Computed values

At the r2SCAN+rVV10 level, a single Ru adatom on Ir(111) under 1.5% of biaxial compression shows a distance to the nearest Ir atom (at the easiest hop's saddle) of 2.42 Å, a height above the clean surface's outermost atom (at the easiest hop's saddle) of 1.99 Å, a Bader charge (at the easiest hop's saddle) of 0.37 e and a magnitude of its Hirshfeld spin moment (at the easiest hop's saddle) of 2.46 μB.

According to r2SCAN+rVV10, a single Co adatom on one layer of pseudomorphic Ir on Ru(0001) (remark: the added element's arrangement is assumed) has a distance to the nearest Ir atom (at the easiest hop's saddle) of 2.39 Å, a height above the clean surface's outermost atom (at the easiest hop's saddle) of 1.94 Å, a Bader charge (at the easiest hop's saddle) of 0.48 e and a magnitude of its Hirshfeld spin moment (at the easiest hop's saddle) of 2.26 μB.